DFT results

compound  symmetry  system  method  remark  result  measured
Co-Cu compound Co$_{3}$Cu$_{5}$  P4/mmm  -  PBEsol+SOC  -  density of electronic states g(E) within roughly 0.2 eV on either side of the Fermi level 0.891 states/eV per atom; maximum site-projected spin moment 1.595 μB; maximum magnitude of the site-projected orbital moment 0.092 μB  -
V-Co-Ga compound VCo$_{4}$Ga$_{3}$  P4/mmm  -  SOGGA11  -  density of electronic states g(E) within roughly 0.2 eV on either side of the Fermi level 0.891 states/eV per atom; spin polarization around the Fermi energy 51.36 %; maximum site-projected spin moment 0.676 μB  -
yttrium manganese copper arsenide (YMnCuAs$_{2}$)  I-4m2  -  r²SCAN  not the ground state; doubtful: it relaxed to a cell whose proportions differ from the given one's by over 8%  density of electronic states g(E) within roughly 0.2 eV on either side of the Fermi level 0.570 states/eV per atom; spin polarization around the Fermi energy -35.72 %; maximum site-projected spin moment 3.910 μB  -
Ti-Rh compound Ti$_{2}$Rh  I4/mmm  at p = 10 GPa  LDA  -  density of electronic states g(E) within roughly 0.2 eV on either side of the Fermi level 0.412 states/eV per atom; ⟨v$_{F}$⟩ 4.841 10⁵ m/s  -
calcium ruthenium platinum silicide (CaRuPtSi$_{2}$)  I-4m2  -  PBEsol  -  density of electronic states g(E) within roughly 0.2 eV on either side of the Fermi level 0.315 states/eV per atom  -
ZrTa2WC4  C2/m  -  HSE06  -  density of electronic states g(E) within roughly 0.2 eV on either side of the Fermi level 0.292 states/eV per atom  -
barium gold silicide (BaAu$_{2}$Si)  P6$_{3}$/mmc  -  HSE06  -  density of electronic states g(E) within roughly 0.2 eV on either side of the Fermi level 0.343 states/eV per atom  -
Ba-Mg-Ga-Sn compound Ba$_{2}$Mg$_{4}$GaSn$_{3}$  P-4m2  +0.5% [001] uniaxial strain  r²SCAN  -  density of electronic states g(E) within roughly 0.2 eV on either side of the Fermi level 0.353 states/eV per atom; energy relative to the unstrained structure 0.040 meV per atom; axial stress under uniaxial loading (tensile positive) 0.275 GPa  -
cesium manganese vanadium chloride (CsMnVCl$_{6}$)  P312  -  PBEsol  -  density of electronic states g(E) within roughly 0.2 eV on either side of the Fermi level 0.772 states/eV per atom; spin polarization around the Fermi energy 100 %; maximum site-projected spin moment 4.352 μB  -
tantalum antimonide (Ta$_{5}$Sb)  Cmmm  -  PBEsol  -  density of electronic states g(E) within roughly 0.2 eV on either side of the Fermi level 0.752 states/eV per atom; relative energy vs. the P2/m polymorph 4.41 meV per atom  -
manganese germanide (Mn$_{3}$Ge)  I4/mmm  -  r2SCAN-L  -  density of electronic states g(E) within roughly 0.2 eV on either side of the Fermi level 0.541 states/eV per atom; ⟨v$_{F}$⟩ 3.119 10⁵ m/s; spin polarization around the Fermi energy -62.48 %; maximum site-projected spin moment 2.931 μB  ordered moment = 3.4 μB (D0_22, for Mn, 298 K, composition Mn3.4Ge, site I)
PbHgCu$_{2}$S$_{2}$Te$_{2}$  Fmm2  at the lattice parameters of Cu$_{2}$HgGeS$_{2}$Te$_{2}$  optB88-vdW  -  density of electronic states g(E) within roughly 0.2 eV on either side of the Fermi level 0.218 states/eV per atom  -
Co-Ag-Al compound Co$_{2}$Ag$_{3}$Al$_{3}$  P4/mmm  at p = 7.5 GPa  SCAN+rVV10  -  density of electronic states g(E) within roughly 0.2 eV on either side of the Fermi level 0.328 states/eV per atom; spin polarization around the Fermi energy -11.03 %; maximum site-projected spin moment 1.153 μB  -
InAl2C  P63/mmc  at 4 GPa  optB88-vdW  -  density of electronic states g(E) within roughly 0.2 eV on either side of the Fermi level 0.134 states/eV per atom  -
Al$_{5}$NAs$_{2}$Sb$_{2}$  R3m  at the lattice parameters of Ga$_{5}$NAs$_{2}$Sb$_{2}$  MS1  -  density of electronic states g(E) within roughly 0.2 eV on either side of the Fermi level 0.093 states/eV per atom  -
Fe-Pt-Au-Ir compound Fe$_{2}$PtAu$_{3}$Ir$_{2}$  Pmmm  -  r²SCAN  -  density of electronic states g(E) within roughly 0.2 eV on either side of the Fermi level 0.689 states/eV per atom; spin polarization around the Fermi energy -51.91 %; maximum site-projected spin moment 3.467 μB  -
Ti-W-Al compound Ti$_{2}$WAl$_{2}$  C2/m  (001) plane strained biaxially by +1.2%  optB88-vdW  -  density of electronic states g(E) within roughly 0.2 eV on either side of the Fermi level 0.762 states/eV per atom  -
Nb-W-Ru-Co compound NbWRuCo$_{5}$  Pmm2  -  r²SCAN  doubtful: the average over energy may be far from the value at the Fermi level itself, and can even change the other way  density of electronic states g(E) within roughly 0.2 eV on either side of the Fermi level 0.737 states/eV per atom  -
Hf-Au compound Hf$_{5}$Au  C2/m  -  PBEsol  -  density of electronic states g(E) within roughly 0.2 eV on either side of the Fermi level 1.121 states/eV per atom  -
Ta-Ru-Au compound Ta$_{4}$RuAu  P4/mmm  -  rMS-RPBEl  -  density of electronic states g(E) within roughly 0.2 eV on either side of the Fermi level 0.975 states/eV per atom  -
calcium palladium copper phosphide (Ca$_{2}$PdCuP$_{2}$)  P-6m2  (0001) plane strained biaxially by +2%  M06-SX  -  density of electronic states g(E) within roughly 0.2 eV on either side of the Fermi level 0.131 states/eV per atom  -
Ga$_{2}$In$_{2}$BAs$_{5}$  R3m  -  HSE06  -  density of electronic states g(E) within roughly 0.2 eV on either side of the Fermi level 0.024 states/eV per atom  -
Mn-In-Al compound Mn$_{5}$In$_{2}$Al  I4/mmm  -  PBEsol  -  density of electronic states g(E) within roughly 0.2 eV on either side of the Fermi level 0.809 states/eV per atom; spin polarization around the Fermi energy -4.99 %; G$_{H}$ 68.54 GPa; Young's modulus (Voigt–Reuss–Hill average) 177.1 GPa; C11 219.4 GPa; C12 112.2 GPa  -
potassium hafnium sulfide (KHfS$_{2}$)  R-3m  -  LDA  -  density of electronic states g(E) within roughly 0.2 eV on either side of the Fermi level 0.348 states/eV per atom; ⟨v$_{F}$⟩ 5.971 10⁵ m/s; G$_{H}$ 44.13 GPa; Young's modulus (Voigt–Reuss–Hill average) 109.8 GPa; C11 137.3 GPa; C12 34.64 GPa  -